Simulation summary

hybrid DFT (HSE06) predicts that cubic ZrCu4Ga (No. 216) (remark: without LO-TO splitting) has a top zone-centre optical mode of 324 cm^-1.

PET-OMat-S (machine-learned potential) predicts that NaCrS2 (P-3m1) has a single-crystal elastic constant C44 of 26.37 GPa, a Poisson's ratio (Voigt–Reuss–Hill average) of 0.251, a polycrystalline longitudinal elastic wave velocity vl of 5.755 km/s, a polycrystalline transverse sound velocity of 3.318 km/s and a Debye characteristic temperature from elastic data of 416.7 K.

M06-SX gives monoclinic C32H16O6 (No. 14) a theoretical Eg of 1.79 eV.

B3PW91 gives TlFeF6 (R-3) a maximum local spin moment of 4.317 μ_B.

hybrid DFT (HSE06) gives orthorhombic CsUAuTe3 (No. 63) a total magnetic moment per atom of 0.33 μ_B/atom.

DFT (r2SCAN) gives tetragonal U2PN2 (No. 139) (remark: doubtful) a single-crystal elastic constant C11 of 271.6 GPa, a single-crystal elastic constant C12 of 62.50 GPa, a single-crystal elastic constant C13 of 60.26 GPa, a single-crystal elastic constant C33 of 223.5 GPa and a single-crystal elastic constant C44 of -90.13 GPa.

PET-OMat-S (machine-learned potential) gives rhombohedral InSiP (No. 160) a mean atomic volume of 24.3 A^3/atom.

DFT (r2SCAN) gives Y3Sc3RhPbSi (P-6) (-3.6% biaxial strain in the (0001) plane) a cell parameter a of 7.422 Å, a c of 4.398 Å, a calculated density of 5.856 g/cm^3, an average nearest-neighbour interatomic distance of 2.916 Å, a distance from scandium to the closest atom in its first coordination shell of 2.810 Å and a distance from Sc to its farthest first-shell neighbor of 3.555 Å.